Task: estimate the r2SCAN+rVV10 result for the band of the O-H stretch of hydrogen-bonded OH bonded to Si (one mode per cell) at the reacting site after the step O-Hf(C5H5)(OH)2* + H2O → O-Hf(OH)3* + CpH (earlier: HfCp(NMe2)3 binds at O-H and loses NMe2 as HNMe2, then H2O replaces the grafted group's NMe2 with OH, releasing HNMe2 (twice)) on α-cristobalite SiO2(101) with a single-silanol density of 4.9 nm⁻² (supercell cross-section 1.6 nm²) (remark: such values missed their lab check in r2SCAN+rVV10; the product may have lower forms; rough for a hydrogen-bonded group).
Answer: ν_anh (Morse estimate) 2842 cm^-1